r2SCAN+rVV10 run on ZnEt2 adsorbed on β-Si3N4(10-10) with 4.5 NH2 and 4.5 NH per nm², molecular adsorption, coverage 0.76 nm⁻² finished: shortest adsorbate–surface Zn–N distance = 2.16 Å, largest Δd(Zn-C) on adsorption = 0.058 Å